Calculated properties

diamond cubic Si (Fd-3m), Au on Si's site next to interstitial Mn, charge -1, spin 5/2, about C3v symmetry, nucleus: Mn with 9 Si at 2.50 to 2.76 Å and 1 Au at 2.52 Å, part of the defect and with the most spin
functional: PBEsol on HSE06 geometries
remark: transition-metal guests' couplings missed their lab check; not a gapped ground state in this method; sensitive to the k-mesh; rough, as it's sensitive to the k-mesh; the orbital term is left out, and may be large
⁵⁵Mn isotropic hyperfine coupling constant: -4.81 MHz
A$_{aniso}$(⁵⁵Mn) (A∥ = A$_{iso}$ + 2A_aniso): -5.07 MHz